Crystal  Theory  Formation energy relative to the atom in crystalline Si [eV]
Si hopping along Si⁴⁺-O-Si⁴⁺ in amorphous SiO2, model A (across 28: Si-O-Si 140°)  HSE  4.69